Q: What does r2SCAN meta-GGA give for Zr5Al2SiN [C2/m]?
A: The formation enthalpy is -0.92 eV atom⁻¹.

Q: What does r2SCAN+rVV10 give for Mg2HgTe3 (magnesium mercury telluride) [Cc, No. 9]?
A: The formation enthalpy is -0.73 eV atom⁻¹.

Q: What does HSE06 hybrid DFT give for BeP2 (beryllium phosphide) [I41/a, No. 88]?
A: The formation enthalpy is -0.41 eV atom⁻¹.

Q: What does r2SCAN meta-GGA give for NaCl-type ZrP?
A: The formation enthalpy is -1.51 eV atom⁻¹.